Computed values

Within r²SCAN+rVV10, YPSe2S2 [#2] is found to have an exfoliation energy of 14.0 meV/Å², an exfoliation energy of 51 meV/atom, a layer ionisation energy of 6.46 eV and a layer electron affinity of 4.42 eV.
Within hybrid DFT (HSE06), interstitial Pt diffusion in bixbyite Y2O3 (q = +2) is found to have a migration barrier (in all three dimensions) of 1.47 eV.